Simulation summary

r2SCAN+rVV10 run on Rh(111) surface, no adsorbates or surface termination groups, reaction AlHMe2 → AlMe2* + H* (dissociative adsorption), A = 0.99 nm² per surface cell (remark: this method missed its lab check on barriers; a higher saddle may lie on the way; r2SCAN+rVV10's magnetism here may be an artefact; the saddle covers only a later part of the step) finished: ΔE‡ (from the start of the path) = 0.04 eV, TS energy vs. separated reactants = -3.40 eV
r2SCAN+rVV10 run on unsupported 8-cation-layer Hf0.5Zr0.5O2 (100) slab cleaved from the tetragonal P42/nmc phase, alternating Hf/Zr planes, NH replacing O at a coverage of 1 per 37 Å² per side, indexed to a 3.6 × 3.6 × 5.2 Å cell (remark: not checked against measurements; the film left that phase as it relaxed, and what it became depends on the search) finished: CN_eff (cation layer 1 from the surface, two-face average) = 5.6, CN_eff (cation layer 2 from the surface, two-face average) = 6.4, CN_eff (cation layer 3 from the surface, two-face average) = 6.3, CN_eff (cation layer 4 from the surface, two-face average) = 6.4
LAK on r2SCAN geometries run on Mo-doped β-Ga2O3 (C2/m, 8.33% of Ga sites substituted, 3.2×10²¹ cm⁻³), dopants: neutral and periodic, site neighbors: 6 O, lattice: undoped r2SCAN, SOC: off (remark: not checked against measurements) finished: valence-band shift ΔEv relative to the undoped crystal, aligned at the host cores = -0.074 eV, spectral weight PKm(k) of the valence band edge state = 96 %, projection of the VBM state onto Mo = 0.3 %, VBM exchange splitting ΔEex (minority − majority) = 0.042 eV, shift of the conduction band minimum on doping, referenced to the host atomic cores = 0.252 eV, Bloch spectral weight of the CB edge = 93 %
harmonic transition-state theory on optB88-vdW//rev-vdW-DF2 run on NH2_ads + O_ads → NH_ads + OH_ads over PtSi(011) with Si termination (cell axes b < a < c) (remark: the same calculation in rev-vdW-DF2 missed its lab check on barriers; the surface itself rearranges) finished: 200 °C forward rate constant per site at unit coverages, log10(k/s⁻¹) = 8.2, 300 °C forward rate constant per site at unit coverages, log10(k/s⁻¹) = 8.9, 400 °C forward rate constant per site at unit coverages, log10(k/s⁻¹) = 9.5, log₁₀(k_−1/s⁻¹), reverse step, per site with θ = 1 for each reacting adsorbate, T = 300 °C = 11.8
optB88-vdW//rev-vdW-DF2 run on PtAl2(210) surface in Fm-3m, #225, outer planes as cut: Al2/Pt/Al2/Pt at depths of 0.0/0.7/1.3/2.0 Å (remark: not checked against measurements) finished: γ_surf (at mid-range chemical potentials) = 1.56 J m⁻²
r2SCAN+rVV10//rev-vdW-DF2 run on the reaction TaNBr2* → TaNBr* + Br* on N-terminated ε-TaN(10-11) (remark: the same calculation in rev-vdW-DF2 missed its lab check) finished: transition-state energy relative to the adsorbed reactant = 0.33 eV
B2GP-PLYP-D3(BJ)//ωB97X-D3(BJ) run on gaseous RuOI2⁺, doublet, cation of: diiodooxoruthenium finished: Eel(quartet) − Eel(doublet) = 0.45 eV
transition-state theory on optB88-vdW//r2SCAN+rVV10 run on pristine TiN(100), reaction Ru(EtCp)2 → C14H17Ru* + H* (by C-H scission, on the surface's metal atoms; Ru(EtCp)2 = bis(ethylcyclopentadienyl)ruthenium) at a full inhibitor layer of hexafluoroacetylacetone (enol) (bound by Hhfac → C5HO2F6* + ½ H2; 2.8 per nm²), supercell area 1.78 nm², p_gas = 10 Pa (remark: not checked against measurements; from a constrained structure, not a true saddle; its electronic state is in doubt; the final products' energy is unknown; with estimated vibrations) finished: log10 of the site-normalised net rate (s⁻¹) at 150 °C, parallel reactions not considered = -31.8, log10 of the site-normalised net rate (s⁻¹) at 250 °C, parallel reactions not considered = -25.9, log10 of the site-normalised net rate (s⁻¹) at 350 °C, parallel reactions not considered = -21.9
r2SCAN+rVV10 run on structurally rearranged fluorine-bearing amorphous HfO2 that has adsorbed 5.0 HF molecules per square nanometer, removal of one surface atom as HfF4(g), surface area of 1.20 nm² per cell (remark: not checked against measurements; a rebuilt layer, which a real surface needn't reach; an upper bound; one patch of a glass that a learned potential made) finished: energy of removal at the most favourable site found, using surface ligands where any are needed = 5.26 eV
HSE06 on r2SCAN geometries run on AlP in F-43m, #216, anti-phase boundary on the (110) plane, after a lateral shift from the ideal structure (remark: not checked against measurements) finished: planar fault energy = 1116 mJ/m²
rev-vdW-DF2 run on OOH* → O2* + H* on Cu(111) finished: transition-state O–H bond length for the bond being broken = 1.63 Å, abs(ν_imag) at the TS, rigid slab = 688 1/cm, net Bader charge on the adsorbate in the activated complex = -0.91 e, ZPVE correction to the forward barrier height = -0.18 eV
r²SCAN run on a-InGaZnO (In:Ga:Zn = 2:2:1), O atom (bonded to 4 In; 4.00 Å from the defect) at interstitial H (charge -1; as a hydroxyl; nearest metals Zn at 2.4 Å, In at 2.7 Å, In at 2.8 Å, Ga at 2.9 Å and In at 3.1 Å) (remark: such values missed their lab check; a learned potential made the glass; metals trap two of the electrons, and in HSE06 such forms are almost never as stable as charge +1) finished: electric quadrupole coupling constant C_Q of the O-17 nucleus = 2.22 MHz, η (EFG) = 0.61
PBEsol ΔSCF on r2SCAN+rVV10 geometries run on clean Si(100)-p(2×2) with buckled dimers, N atom (bonded to 2 C and Hf) of intact adsorbed HfCp(NMe2)3, surface concentration Γ = 0.85 nm⁻² (remark: its lab check passed, but had no case like this; partly dissociated, with a bond stretched by over 18%) finished: N 1s BE (vs. E_vac of the adsorbate-free surface, one-point calibration to experiment) = 403.45 eV
HSE06 on r2SCAN geometries run on a-InGaZnO (In:Ga:Zn = 1:1:2), O atom (bonded to 1 In and 2 Zn at 1.94 to 2.04 Å), defect-free, melt-quenched sample 1 (remark: such values missed their lab check; a learned potential made the glass; the sign means little, as η is near 1) finished: electric quadrupole coupling constant C_Q of the O-17 nucleus = -5.13 MHz
r2SCAN-D4//ωB97X-D3(BJ) run on gaseous HfBr2, name: hafnium dibromide (remark: not checked against measurements) finished: vertical ionization energy = 8.03 eV, adiabatic IP = 7.24 eV, vertical EA = 1.26 eV, electron affinity E(optimized neutral) − E(optimized anion) = 1.30 eV, VDE (anion) = 1.38 eV
GGA-PBEsol run on Be-substituted polar orthorhombic HfO2 with Be on 3.12% of cation sites and 1.56% of the O sites vacant to compensate it, (001) film with εxx = εyy = -2% in the film plane, one quasirandom Hf31BeO63 supercell, monodomain, index 1 for the long axis, index 3 for the polarization direction relative to fluorite (remark: not checked against measurements) finished: elastic stiffness C11 = 423 GPa, elastic stiffness C22 = 382 GPa, elastic stiffness C33 = 396 GPa, elastic stiffness C23 = 138 GPa, elastic stiffness C13 = 139 GPa, elastic stiffness C12 = 190 GPa
harmonic transition-state theory on r2SCAN+rVV10//rev-vdW-DF2 run on dissociation of adsorbed BO into adsorbed B and O on Si-terminated NbSi2(10-12) (remark: the same calculation in rev-vdW-DF2 missed its lab check on barriers; the surface itself rearranges) finished: log₁₀(k_−1/s⁻¹), reverse step, per site with θ = 1 for each reacting adsorbate, T = 300 °C = 0.2
ωB97M-V//ωB97X-D3(BJ) run on dissociation of MoHCl into MoCl and H in the gas phase (remark: not checked against measurements) finished: bond dissociation energy at 0 K = 2.47 eV
transition-state theory on r2SCAN+rVV10 run on OH-terminated amorphous Al2O3 (7.2 OH nm⁻²), MoO2Br2 adsorbed on a full inhibitor layer of aniline (bound by aniline + OH* → C6H6N* + H2O; 4.5 per nm²), less one molecule per cell,, A = 1.11 nm² per cell (remark: not checked against measurements; one patch of a glass that a learned potential made; the slab has a lower form; with estimated vibrations) finished: Arrhenius activation energy of molecular desorption at 400 °C = 0.75 eV, log10(A_des / s⁻¹) for molecular desorption at 400 °C = 18.0, log10 of the rate coefficient for molecular desorption in s⁻¹ at 250 °C = 10.8, log10 of the rate coefficient for molecular desorption in s⁻¹ at 400 °C = 12.4
ωB97M-V//ωB97X-D3(BJ) run on gaseous RuH2(PF3)4, name: dihydridotetrakis(trifluorophosphine)ruthenium finished: cation energy change on optimisation from the neutral molecule's geometry = -1.40 eV
r²SCAN run on W in Im-3m, #229, tensile loading in the [221] direction, uniaxial stress state finished: deformation energy ΔE at 30% strain in tension = 849.7 meV/atom
LDA run on 4-monolayer-thick MoS2 film stacked as AbA BaB AbA BaB, site letters run upward through the stack, cations lowercase and anions uppercase (remark: not checked against measurements) finished: fixed lattice constant (a = a_monolayer) = 3.120 Å, electrostatic potential jump from the vacuum below to the vacuum above = 0.0 mV, 2D electric polarization along the upward surface normal = 0.000 pC/m
rev-vdW-DF2 run on gaseous BBr3, from the crystal with space group P63/m, 2 formula units per primitive cell finished: electric dipole moment = 0.00 D, lowest harmonic wavenumber = 145 1/cm, mean B-Br bond length = 1.908 Å
PBE0-D3(BJ)//ωB97X-D3(BJ) run on gas-phase dissociative electron attachment e⁻ + GeCl4(py) → GeCl3(py)⁻ (as loosely held pieces) + Cl, py: pyridine (remark: not checked against measurements) finished: Eth (thermochemical, 0 K) = -0.22 eV